DFT results

compound  symmetry  case  method  remark  result
W₃MoSe₈  Imm2, no. 44  -2.25% biaxial strain in the (010) plane  GFN1-xTB (tight binding)  doubtful  hole effective mass (harmonic mean over directions) 0.974 m0
tetragonal CaTiO₃ perovskite  -  -3% uniaxial strain along [110]  DFT (r2SCAN)  -  hole effective mass (harmonic mean over directions) 0.675 m0; ΔE vs. the undeformed cell 10.45 meV atom⁻¹; uniaxial stress (tension positive) -9.810 GPa